DFT results

Zn5S4Te (R3m), at 4.5 GPa; r²SCAN; lowest zone-centre optic mode frequency (negative when imaginary) 34.67 cm^-1
silver indium fluoride Ag$_{5}$InF$_{8}$ (C2/m, #12); r²SCAN; arithmetic mean of the Voigt and Reuss shear moduli 7.24 GPa; E$_{VRH}$ 20.65 GPa; polycrystalline Poisson's ratio ν (Hill average) 0.426; v$_{L}$ (polycrystal) 3.033 km/s; transverse acoustic velocity v$_{T}$ in polycrystalline form 1.089 km/s